Simulation summary

tetragonal Cs2CuAgPo2 (P-4m2, no. 115) / PBEsol0 (remark: doubtful: it includes the strain energy of another functional's geometry) / energy of mixing from CsAgPo and CsCuPo in the P4/nmm structure: 15.40 meV/atom